First-principles data

| Crystal | Space group | System | Method | Remark | Shortest O-B distance [Å] | Distance of O from the nearest ideal B site [Å] |
|---|---|---|---|---|---|---|
| TaB2 (tantalum diboride) | No. 191 | point defect O(i), energetically preferred site, O with 2 neighboring B | DFT-r2SCAN | the real crystal is probably full of vacancies, unlike this ideal one | 1.43 | 1.12 |